Calculated properties

Q: What does r2SCAN give for Rh2Pd2SbAs in P4mm (-1% uniaxial strain along [110])?
A: The V/N is 16.5 Å3/atom.

Task: estimate the r2SCAN result for Ti2SiC in P63/mmc.
Answer: formation energy from the elements -0.89 eV/atom

Task: estimate the HSE06 result for the Cd-Nb-Au compound Cd3NbAu4 in P4/mmm, no. 123.
Answer: computed band gap 0.00 eV

Q: What does MACE-MPA-0 (machine-learned potential) give for the La-Au-Ag compound LaAuAg in I4mm, no. 107?
A: The lowest zone-center optical phonon frequency (negative if imaginary) is 56.74 1/cm.

Task: estimate the r2SCAN result for BeMg3Se2Te2 in Pmm2 (remark: doubtful).
Answer: hole eff. mass (directional harmonic avg.) 0.506 m0

Q: What does LDA give for C6H10INO2 in P-1, no. 2?
A: The computed band gap is 3.48 eV.

Q: What does HSE06 give for OsCl4 in Cmmm?
A: The net magnetic moment μ is 0.00 Bohr magnetons per atom.

Task: estimate the HSE06 result for Mg4Zn2S3Te3 in P3m1.
Answer: V/N 26.5 Å3/atom

Q: What does r²SCAN+D3(BJ) give for Re3S5Se in P3m1, no. 156?
A: The density of electronic states g(E) within roughly 0.2 eV on either side of the Fermi level is 0.884 states/eV per atom.

Task: estimate the r2SCAN result for Ru2CuAl6 in C2/m (Immm order).
Answer: density of electronic states g(E) within roughly 0.4 eV on either side of the Fermi level 0.454 states/eV per atom

Q: What does WC give for the Pd-Cu-Au compound Pd3Cu3Au2 in Cmmm, no. 65?
A: The density of electronic states g(E) within roughly 0.2 eV on either side of the Fermi level is 0.466 states/eV per atom.

Q: What does HSE06 give for CmPt2 in Fd-3m, no. 227 (uniaxial ε_[111] = +1%, ε_⊥ = 0)?
A: The computed band gap is 0.00 eV.

Q: What does HSE06+D3(BJ) give for MoW2S2Se2Te2 in P3m1, no. 156 (remark: doubtful)?
A: The computed minimum direct energy gap is 0.536 eV.

Task: estimate the rVV10 result for C6Al2Cl10N2Se4 in P-1 (remark: doubtful).
Answer: average electron effective mass 1.83 m0

Task: estimate the PET-MAD-S 1.6 (machine-learned potential) result for Lu4SiGeS2 in Cmmm, no. 65.
Answer: V/N 21.3 Å3/atom

Q: What does r2SCAN give for the Ag-Ga-Al compound Ag4Ga5Al in P4/mmm, no. 123?
A: The formation energy from the elements is 0.07 eV/atom.